Within PBEsol, SrRh₂Ga₂ (P4/nmm) is found to have a DOS within ~0.2 eV of EF of 0.424 states/eV per atom, a Hill shear modulus of 35.03 GPa, a Hill Young's modulus EH of 94.84 GPa, a c11 of 161.3 GPa, a c12 of 68.01 GPa and a c13 of 91.51 GPa.
a (001)-oriented Hf₂O surface (Pnnm) (t_film = 7.9 Å) was studied in TM, where its DOS within ~0.2 eV of EF equals 0.683 states/eV per atom.
The (010) surface of Ti2NbB4 (Immm) (8.1 Å film) was studied in r2SCAN, where its DOS within ~0.2 eV of EF equals 0.471 states/eV per atom.
a (110)-oriented Ta₈Au surface (I4/mmm) (t_film = 13.6 Å) was studied in r2SCAN+SOC, where its DOS within ~0.2 eV of EF equals 0.960 states/eV per atom.
Within HSE06, a (100)-oriented CaIrFeGe₂ surface (I-4m2) (t_film = 6.1 Å) is found to have a DOS within ~0.2 eV of EF of 0.231 states/eV per atom, a spin polarization around the Fermi energy of -2.74 % and a largest single-site spin moment (m_max) of 3.185 μB.
Within r2SCAN+D3(BJ), Ti₂PS₂ (R-3m) is found to have a DOS within ~0.2 eV of EF of 0.467 states/eV per atom.
Within PBEsol, a (110)-oriented Ag₅Al₂ surface (I4/mmm) (t_film = 8.7 Å) is found to have a DOS within ~0.2 eV of EF of 0.290 states/eV per atom.
Within BEEF-vdW, a (001)-oriented SrCu₂In₅ surface (C2/m) (t_film = 8.1 Å) is found to have a DOS within ~0.2 eV of EF of 0.469 states/eV per atom.